{"formula": "CsHIF", "sg": "Cm", "xc": "r²SCAN+rVV10", "mean electron mass [electron masses]": 0.38}
{"formula": "NbAsO4", "sg": "Pna21", "xc": "r2SCAN", "mean electron mass [electron masses]": 4.50}
{"formula": "Rb2NaVS4", "sg": "Fddd", "xc": "r²SCAN+rVV10", "mean electron mass [electron masses]": 2.60}
{"formula": "Ba₃NaNbO₆", "sg": "R3̄c", "xc": "r2SCAN", "mean electron mass [electron masses]": 1.20}
{"formula": "BaCr₂O₁₂Se₄", "sg": "P1̄", "xc": "r²SCAN+U", "mean electron mass [electron masses]": 2.20}
{"formula": "C₂₀H₁₇N₃", "sg": "P2₁", "xc": "r²SCAN+rVV10", "mean electron mass [electron masses]": 6.40}
{"formula": "Ba₂HfO₆Ti", "sg": "P4mm", "xc": "r2SCAN", "mean electron mass [electron masses]": 0.77}
{"formula": "CsTlMgBr6", "sg": "P312", "xc": "r²SCAN+rVV10", "mean electron mass [electron masses]": 1.10}
{"formula": "AmLi₈O₆", "sg": "R3̄", "xc": "r2SCAN", "mean electron mass [electron masses]": 35.00}
{"formula": "Ba₂GaLaTe₅", "sg": "P1̄", "xc": "r²SCAN+rVV10", "mean electron mass [electron masses]": 0.55}
{"formula": "AtCa₂N", "sg": "R3̄m", "xc": "r2SCAN", "mean electron mass [electron masses]": 0.27}
{"formula": "CdCl₆GeLi₂", "sg": "R3", "xc": "r2SCAN", "mean electron mass [electron masses]": 1.10}
{"formula": "RbSe₂Tb", "sg": "R3̄m", "xc": "r²SCAN+rVV10", "mean electron mass [electron masses]": 0.51}
{"formula": "AsBrHg", "sg": "P2₁/m", "xc": "r²SCAN+rVV10", "mean electron mass [electron masses]": 0.32}
{"formula": "CaCl₆MgSr", "sg": "P3̄1c", "xc": "r²SCAN+rVV10", "mean electron mass [electron masses]": 0.43}
{"formula": "AgSe₂Y", "sg": "Cm", "xc": "r2SCAN", "mean electron mass [electron masses]": 0.26}